rev-vdW-DF2 run on Mo(111) slab with a single Ag-for-Mo substitution at 2.5 Å depth finished: h_Ag above the clean-surface top atomic plane = -2.49 Å, Ag displacement from the ideal lattice site = 0.04 Å, shortest d(Ag–Mo) = 2.69 Å, atoms-in-molecules (AIM) charge of silver = -0.55 e, maximum relaxation distance of any host atom = 0.20 Å
r2SCAN+rVV10 run on polar orthorhombic (Pca21) ZrO2 with La on 3.12% of the cation sites, Sc on 3.12% of the cation sites and compensating vacancies on 1.56% of the O sites, stress-free, one quasi-random Zr30LaScO63 cell, uniform polarization reversal with oxygen crossing the cation planes, through Pbcm finished: V‡ per cation site = 33.39 Å3, computed band-gap energy (at the transition state) = 3.77 eV
r²SCAN run on 4H-carborundum (P63mc, no. 186), defect pair of a vanadium-on-Si substitution and a H interstitial, lowest-energy structure taken separately for each charge (remark: not checked against measurements) finished: minimum principal component of the elastic dipole tensor for q = 0 (positive = expansive) = 6.2 eV, P2 (q = 0), elastic dipole tensor eigenvalue with P1 ≤ P2 ≤ P3 (positive for expansion) = 13.6 eV, largest principal value of the elastic dipole tensor in charge state 0 (positive for lattice expansion) = 13.9 eV
r²SCAN run on cobalt disilicide (Fm-3m, no. 225), Ir diffusion via vacancies, occupying the Co lattice site, associated with a missing Co atom (remark: not checked against measurements) finished: Eb(solute–vacancy), with Eb > 0 for attraction = 0.00 eV
r2SCAN+rVV10 run on a shorted capacitor of wurtzite Al0.67Sc0.33N (0001) on Mo(110) and under Ru(0001), 8 cation planes thick, ordered alloy with zigzag chains of the rarer cation, bcc Mo and hcp Ru strained to fit the film, abrupt single-domain model, polarized away from the top interface, at the interface that the polarization points toward (remark: not checked against measurements) finished: d(outermost film cations–first electrode plane) = 2.59 Å, buckling of the first electrode layer = 0.46 Å, areal Bader charge density of the nearer half of the electrode = -3.21 e/nm², average atoms-in-molecules (AIM) charge q(N) of the film's outermost nitrogen = -2.21 e, greatest out-of-plane protrusion of the film's N atoms past its interfacial cation layer = -0.28 Å
DD-r2SCAN run on alpha-quartz silicon dioxide (P3221, no. 154), F interstitial, spin state with total moment 0 μB for defect charge +1 and 1 μB for defect charge 0, metastable form of the defect at charge 0 (remark: the same atoms are lower as another defect) finished: ΔQ in the one-dimensional configuration coordinate diagram (+1/0) = 3.46 amu^½ Å, maximum atomic displacement between charge states +1 and 0 = 0.34 Å
HISS run on Cl_O in amorphous In-Ga-Zn-O (In:Ga:Zn = 1:2:1) (remark: a learned potential made the glass; not checked against measurements; the sites that gave a value needn't be typical) finished: standard deviation over sites of the Fermi level, counted upwards from the conduction band minimum, at which the ion takes two electrons and parts into a neutral O vacancy and a distant ion (charge +1) = 0.42 eV
r2SCAN+rVV10 run on ZrCl4 adsorbed on fluorinated rutile GeO2(110), with 5.6 terminal F and 5.6 bridging F per nm², coverage 0.93 per nm², intact finished: Bader net charge on the adsorbed molecule or its fragments = 0.06 e, ΔE_vac on adsorption = 0.64 eV
DD-r2SCAN run on 3C-gallium(III) phosphide, Os-on-Ga substitution, net spin moment: 0 μB for charge +1, 1 μB for charge 0 (remark: such values missed their lab check) finished: emission linewidth at 0 K for electron capture by the +1 charge state = 0.15 eV, FWHM at 0 K of the luminescence from hole capture by a centre of charge 0 = 0.15 eV
finite-field PBEsol run on hydroxylated alpha-Al2O3 (0001) carrying 15.3 × 10¹⁴ bridging OH/cm², those unreacted O-H bonds that were held in place (17 per cell) around the step O-H* + SiPh(OMe)3 → O-SiPh(OMe)2* + MeOH, computational cell 1.4 nm² in area (remark: not checked against measurements; each bond is taken as a local mode) finished: total IR int. of their str. modes (before step, out-of-plane E-field) = 85 km/mol
r²SCAN run on wurtzite aluminium nitride, defect pair of a Be-on-Al substitution and a Sc-on-Al substitution, charge state -1 (remark: such values missed their lab check, which had only other elements) finished: Al 2p ΔBE (initial state, defective minus perfect crystal, 4-atom average at 2.7 Å from the defect center) = -0.60 eV, Al 2p ΔBE (initial state, defective minus perfect crystal, 2-atom average at 4.0 Å from the defect center) = -0.54 eV, initial-state Al 2p BE shift vs. pristine bulk (one atom, 4.3 Å from defect center) = -0.55 eV
r2SCAN ΔSCF run on monoclinic HfO2(001) sandwiched between TiN(111) electrodes, O atom (bonded to 2 Hf at 2.15 to 2.17 Å and 3 Ti at 2.15 to 2.42 Å; 3.1 Å from the defect's centre; 1.4 Å outside the electrode's outer plane) at interstitial N (1.4 Å outside the electrode's outer plane) in a stack (remark: atoms' shifts narrowly missed their lab check; one small model of the interface; the shift's zero is unsure by a few tenths of an eV) finished: O 1s XPS chemical shift relative to the average binding energy 3–5.5 Å from the metal electrode in defect-free monoclinic HfO2(001) = 0.30 eV
HSE06-D3(BJ)//r2SCAN+rVV10 run on hydroxylated monoclinic HfO2(-111), with 2.3 terminal OH and 2.3 bridging OH per nm², reaction O-H* + SiH3Me → O-SiH2Me* + H2 (first ligand exchange), 1.31 nm² cell finished: computed E_gap (thin slab, incl. surface states, before reaction) = 5.93 eV, top of the slab's occupied states referenced to vacuum before the step = -7.75 eV, vacuum-aligned lowest empty level of the slab before the surface reaction = -1.82 eV, computed E_gap (thin slab, incl. surface states, after reaction, any gas product removed) = 5.72 eV, slab HOMO energy vs. vacuum after reaction (any gas-phase product removed) = -7.48 eV, E_LUMO − E_vac of the slab after reaction, with any gaseous byproduct removed = -1.76 eV
PBEsol ΔSCF on r2SCAN+rVV10 geometries run on clean, distorted cubic TaN(100) surface, Cl atom (bonded to Ta of the surface) of adsorbed atomic Cl, surface coverage 0.65 nm⁻² (remark: its lab check passed, but had no case like this; the thin slab distorts; the surface is metastable, as it has a lower form; the slab is probably too thin, so it may be 0.4 eV off) finished: Cl 2p3/2 BE (vs. EF, one-point calibration to experiment) = 198.43 eV
r²SCAN run on amorphous In-Ga oxide (In:Ga = 1:5), O atom (bonded to 3 Ga; 3.28 Å from the defect) at interstitial H (charge -1; as a hydroxyl; nearest metals Ga at 2.3 Å, Ga at 2.6 Å, In at 2.7 Å, Ga at 2.8 Å and Ga at 3.1 Å) (remark: such values missed their lab check; a learned potential made the glass; metals trap two of the electrons, and in HSE06 such forms are almost never as stable as charge +1) finished: C_Q (e²qQ/h) of ¹⁷O = 4.77 MHz, electric field gradient asymmetry parameter = 0.46
LDA run on wurtzite AlN with Zn on 16.7% of the cation sites and Si on 16.7% of the cation sites, (0001) film at +3% biaxial strain, one quasi-random Al32Zn8Si8N48 cell, lowest unconstrained path found for polarization reversal in 48 formula units (remark: not checked against measurements) finished: ferroelectric switching barrier = 78.0 meV per formula unit